Calculated properties

Calculations on ZnWO4 (zinc tungstate) (space group No. 13) with revTPSS yield a shear modulus (isotropic average) of 54.9 GPa, a polycrystalline elastic modulus E of 147 GPa, an isotropic Poisson ratio ν of 0.341, a second-order elastic constant C11 of 230 GPa, a second-order elastic constant C12 of 112 GPa and a second-order elastic constant C13 of 121 GPa.

As measured, Ca(OH)2 (P-3m1) has a = 3.584, c = 4.896 Å (CdI2 type). Calculations on portlandite calcium hydroxide with HSEsol yield a lattice parameter a of 3.554 Å and a unit-cell parameter c of 4.801 Å.